1. Mo3KS3 (0001) surface (P63/m, no. 176), slab thickness = 8.8 Å: HSE06 calculated E_gap 0.24 eV
2. 1T-HfS2 (P-3m1), sheet, 1 layer: r2SCAN IP 6.67 eV
3. Al3PAs2 (11-20) surface (P3m1, no. 156), slab thickness = 4.0 Å: PBE+D3 electron affinity 3.51 eV
4. corundum-type titanium sesquioxide: PBE formation energy per atom -2.89 eV per atom; vs experimental value: formation enthalpy -1520.9 kJ/mol (β, 298 K)
5. ordered Ca2Si0.5Ge0.5 (P4/mmm, no. 123), Bi replacing Ge, sublattice concentration 1/4: PBEsol cell length a 5.055 Å, lattice parameter c 7.155 Å, ⟨dNN⟩ (dopant site, 8-fold coordination) 3.249 Å, relative change in volume per atom 1.614 %
6. ordered MoSe0.5Te1.5 (Pmn21, no. 31): vdW-DF-C09 formation energy per atom -0.31 eV per atom
7. TiAsCl, neutral Ti-on-Cl antisite defect in a sheet, supercell of 36 atoms: PBEsol (remark: doubtful) work function Φ 4.07 eV
8. Ga3AlSr4Si4H4 (P3m1, no. 156): PET-OMat-S (machine-learned potential) formation energy per atom -0.42 eV per atom
9. AlIn3N4 (P-43m), Fe substituting for Al, 1 in 4: PBEsol total magnetization of the cell 4.926 μ_B, maximum local spin moment 3.325 μ_B
10. beta-iron monoboride (001) surface, slab thickness = 4.0 Å: PBE density of states within about 0.2 eV of the Fermi energy 0.379 states/eV per atom, spin polarization around the Fermi energy -43.48 %, maximum local spin moment 2.356 μ_B
11. ordered GaSe0.5S0.5 (R3m, no. 160), isolated sheet, 3-layer stack: LDA (remark: doubtful) electron affinity 4.87 eV
12. Ga4TeSeS2, isolated sheet: LDA IP 5.88 eV
13. PtSrGe3 (100) surface (I4mm, no. 107), slab thickness = 9.0 Å: r2SCAN (remark: doubtful: it includes the strain energy of another functional's geometry) surface formation energy 0.77 J m-2
14. sodium carbide (110) surface (I41/acd, no. 142), slab thickness = 4.8 Å: PBE+D4 IP 4.71 eV
15. Al2CuTi3 (001) surface (P2/m, no. 10), slab thickness = 6.8 Å: PBE magnetic moment per atom 0.07 μB per atom
16. ordered RuGe0.5Si0.5 (P21, no. 4): PBEsol shear modulus (VRH average) 99.02 GPa, Young's modulus E in the Hill approximation 257.1 GPa, Poisson's ratio (Hill) 0.298, longitudinal wave speed cL in a polycrystal 6.083 km/s, polycrystalline transverse sound velocity 3.263 km/s